Calculated properties

| crystal | system | method | remark | theoretical mean energy of the minority-spin Ga p level in the gap (above the valence band edge) [eV] | theoretical bottom of the minority-spin Ga p level in the gap (above the valence band edge) [eV] | theoretical top of the minority-spin Ga p level in the gap (above the valence band edge) [eV] | filling of the minority-spin Ga p level in the gap [%] | share on Ga of the minority-spin Ga p level in the gap [%] |
|---|---|---|---|---|---|---|---|---|
| heavily gallium-doped 4H-SiC (P6_3mc) with 1.56% carbon-site substitution (7.6×10²⁰ cm⁻³) | periodic array of neutral dopants, site beside 4 Si (hexagonal), at the undoped r2SCAN lattice, site symmetry 3m, no spin-orbit coupling | LAK on r2SCAN geometries | not checked against measurements; another form is close in energy, and other methods may prefer it | 1.20 | 0.87 | 1.55 | 67 | 30 |
| 3C-SiC (F-43m) with Ga on 3.7% of the C sites (1.8×10²¹ cm⁻³) | periodic array of neutral dopants, at the undoped r2SCAN lattice, no spin-orbit coupling | TASK on r2SCAN geometries | not checked against measurements; the valence band edge is ill-defined | 1.16 | 0.23 | 1.81 | 70 | 32 |